[DFT (r2SCAN)] Ni4Cu5Sn3 (P3m1), +1% biaxial strain in the (11-20) plane: DOS within ~0.4 eV of E_F = 0.455 states/eV per atom, energy difference ΔE with respect to the unstrained lattice = 1.877 meV/atom, average in-plane normal stress (+ tensile, − compressive) = 2.238 GPa